- Bi<sub>2</sub>Se<sub>3</sub>, free-standing 2D crystal, bilayer, parallel stacking, Se above subsurface Se: PBE+D3(BJ) ionization energy 5.55 eV
- HgGeSe2, sheet, two layers, turned 180°, Se over Se: r²SCAN (remark: doubtful) ionization energy 5.76 eV